Calculated properties

Crystal	Space group	Case	Functional	Remark	Result
Hf2ZrSnS8	I-42m	-	DFT-PBEsol	-	hole effective mass mh* harmonically averaged over directions 0.573 m0
GaAl2SbAs2	I-4m2	-	DFT-PBE	-	hole effective mass mh* harmonically averaged over directions 0.134 m0; Hill shear modulus 35.08 GPa; E_VRH 87.55 GPa; stiffness matrix element C11 111.0 GPa; stiffness matrix element C12 20.84 GPa
CaAl2HfO6	P4/mmm	lattice fixed to that of SrAl2HfO6	DFT-r2SCAN	doubtful	hole effective mass mh* harmonically averaged over directions 0.851 m0
HgZnS2	P2	-	DFT-r2SCAN	-	hole effective mass mh* harmonically averaged over directions 0.745 m0